First-principles data

crystal; space group; system; functional; remark; result
Ge2SeTe(11-20); R3m; film 6.1 angstroms in thickness; vdW-DF3-opt2; -; IP 5.22 eV
Mg2Zn3S4Se; Cm; -; vdW-DF-cx; -; "calculated maximum gap around the Fermi energy 2.255 eV; calculated occupied-unoccupied gap 2.255 eV"
HfVSi2O7; C2; substitutional fluorine impurity at the oxygen site (F_{O}) (site 1 of 4), 1 out of 21; r²SCAN+D3(BJ)-ATM; -; "total magnetic moment per cell 8 μB; maximum atom-resolved spin moment 2.397 μB"
MgFeF4; C2/c; substitutional oxygen impurity at the fluorine site (O_{F}) (next to 1 Fe and 2 Mg), 1 out of 16; DFT (PBEsol); -; "total magnetic moment per cell 17 μB; maximum atom-resolved spin moment 3.642 μB"
silica; Pnnm; -; HSE06 hybrid DFT; -; "length of lattice vector a 5.038 Å; b 8.851 Å; unit-cell parameter c 8.695 Å"
Sn3Ge3Si2C4; P1; -; MACE-MPA-0 (machine-learned potential); doubtful: it relaxed to a cell whose proportions differ from the given one's by over 8%; "transverse wave speed cT in a polycrystalline solid 2.022 km s⁻¹; elastic Debye temperature θD 262.2 K"
MnCo3Ga2(010); Cmmm; film 5.9 angstroms in thickness; SevenNet-0 (machine-learned potential); -; surface energy per unit area 1.31 J m⁻²
TaNbCo4Al2; P4/mmm; -; LAK; -; "electronic DOS in a window of about ±0.4 eV centered on the Fermi energy 0.225 states/eV per atom; electron spin polarization in an energy window around EF 90.19 %; maximum atom-resolved spin moment 1.273 μB"
Al2Si2S3O3; P1; -; BEEF-vdW; -; volume 14.7 Å³/atom
α-copper indium diselenide; -; substitutional nickel impurity at the copper site (Ni_{Cu}), 10% Ni doping; MS1; doubtful: the moment doesn't fit the electron count, so bands are partly filled on this k-mesh; calculated occupied-unoccupied gap 0.000 eV
CrPd4(001); I4/m; film 5.8 angstroms in thickness; r²SCAN+rVV10; not the ground state; magnetization M 0.70 Bohr magnetons per atom
HfPd9Bi2; P4/mmm; neutral interstitial nitrogen (N_{i}), simulation box of 24 atoms; r2SCAN meta-GGA; -; electronic DOS in a window of about ±0.4 eV centered on the Fermi energy 0.450 states/eV per atom
Sr3TiAl2O9; P-3m1; neutral strontium vacancy (V_{Sr}) (site 2 of 2), simulation box of 45 atoms; r2SCAN meta-GGA; -; "average outward displacement of the defect's nearest neighbors 0.055 Å; displacement d_max of the most displaced host atom 0.098 Å"
Zn2HfO4; Imma; neutral zinc vacancy (V_{Zn}) (4-fold site), simulation box of 28 atoms; r2SCAN meta-GGA; -; "calculated maximum gap around the Fermi energy 2.756 eV; calculated occupied-unoccupied gap 0.000 eV"
ScNi2P2; I4/mmm; neutral nickel vacancy (V_{Ni}), simulation box of 25 atoms; r2SCAN meta-GGA; -; "average outward displacement of the defect's nearest neighbors -0.074 Å; displacement d_max of the most displaced host atom 0.082 Å"
MgCe2Ni2(100); P4/mbm; film 11.2 angstroms in thickness; r2SCAN meta-GGA; doubtful: the cell isn't fully relaxed; surface energy per unit area 1.24 J m⁻²
La9In3C2; P-3m1; -; HSEsol; -; electronic DOS in a window of about ±0.4 eV centered on the Fermi energy 0.604 states/eV per atom
In2PSb; P3m1; neutral antimony vacancy (V_{Sb}) (site 1 of 3), simulation box of 36 atoms; PBEsol+D3(BJ); -; calculated occupied-unoccupied gap 0.000 eV
BaCa3Sb2O; I4mm; -; rSCAN; -; volume 28.6 Å³/atom
CsKTeCl4I2; I-4m2; -; HSE06 hybrid DFT; doubtful: it includes the strain energy of another functional's geometry; formation energy referenced to the I4/mmm phases of Cs2TeCl4I2 and K2TeCl4I2 2.923 meV/atom
La2CuAl3; P6_3/mmc; neutral native aluminum interstitial (Al_{i}), 36-atom simulation cell, with respect to the elemental phases; HSE06 hybrid DFT; doubtful: it includes the strain energy of another functional's geometry; formation energy E_f 1.60 eV
Y5Si3; P63/mcm; As substituting for Si, 1 in 12; PET-MAD-S 1.6 (machine-learned potential); -; ΔE_sub -1.43 eV
arsenic telluride; -; substitutional chlorine impurity at the tellurium site (Cl_{Te}) (3-fold site) in a sheet, 8.33% Cl doping; r2SCAN meta-GGA; doubtful: the moment doesn't fit the electron count, so bands are partly filled on this k-mesh; "total magnetic moment per cell 0.778 μB; maximum atom-resolved spin moment 0.083 μB"
Cd5ZnS3Te3; Cm; Ga substituting for Cd (site 2 of 5), 1 in 15; HSE06 hybrid DFT; -; "calculated maximum gap around the Fermi energy 1.111 eV; calculated occupied-unoccupied gap 0.000 eV"